Simulation summary

cubic Mg2Ge (111), 3.7 Å thin film
functional: PBEsol+D3(BJ)
specific surface energy: 1.02 J/m2

2H delafossite CuInO2 (11-20), 4.9 Å thin film
functional: DFT-PBE
remark: doubtful: it includes the strain energy of another functional's geometry
specific surface energy: 1.03 J/m2

TiTaSi4 (010) (space group Amm2, no. 38), 5.3 Å thin film
functional: BLYP
remark: doubtful: it includes the strain energy of another functional's geometry
specific surface energy: 1.32 J/m2

rock-salt PbTe (001) (space group Fm-3m, no. 225), 12.9 Å thin film
functional: MACE-MPA-0 (machine-learned potential)
specific surface energy: 0.14 J/m2

LiSiNO (space group Pca21), (100) surface, 5.2 Å film
functional: DFT-PBEsol
specific surface energy: 1.47 J/m2

GeSiO4 (space group Cmmm), (100) surface, 12.3 Å film
functional: PBEsol+D3(BJ)
remark: doubtful: it includes the strain energy of another functional's geometry
specific surface energy: 1.78 J/m2

TiS (11-20) (space group P-6m2, no. 187), 9.7 Å thin film
functional: DFT-r2SCAN
remark: doubtful: it includes the strain energy of another functional's geometry
specific surface energy: 1.82 J/m2

FeCo3 (110) (space group Pmmm, no. 47), 8.0 Å thin film
functional: LDA (VWN)
remark: doubtful: it includes the strain energy of another functional's geometry
specific surface energy: 2.75 J/m2

CoPtNi (110) (space group I4mm, no. 107), 9.3 Å thin film
functional: EAM (force field)
specific surface energy: 2.42 J/m2

In5GaAs6 (010) (space group Cm, no. 8), 19.5 Å thin film
functional: DFT-PBE
specific surface energy: 0.46 J/m2

epsilon-FeSi (001), 11.1 Å thin film
functional: MACE-MPA-0 (machine-learned potential)
specific surface energy: 2.09 J/m2

Hf5CN4 (110) (space group I4/m, no. 87), 20.4 Å thin film
functional: vdW-DF-cx
remark: doubtful: it includes the strain energy of another functional's geometry
specific surface energy: 2.59 J/m2

ordered TaAs0.5P0.5 (010) (space group Imm2, no. 44), 5.1 Å thin film
functional: DFT-PBEsol
remark: doubtful: it includes the strain energy of another functional's geometry
specific surface energy: 2.85 J/m2

ordered Cd0.2Zn0.8S (100) (space group I-4m2, no. 119), 5.9 Å thin film
functional: PET-OMAD-S (machine-learned potential)
specific surface energy: 0.52 J/m2

Ga3PAsSb (11-20) (space group P3m1, no. 156), 6.1 Å thin film
functional: optB88-vdW
remark: doubtful: it includes the strain energy of another functional's geometry
specific surface energy: 0.67 J/m2

ordered Sc0.75In0.25N (010) (space group C2/m, no. 12), 4.8 Å thin film
functional: DFT-PBE
remark: doubtful: it includes the strain energy of another functional's geometry
specific surface energy: 2.53 J/m2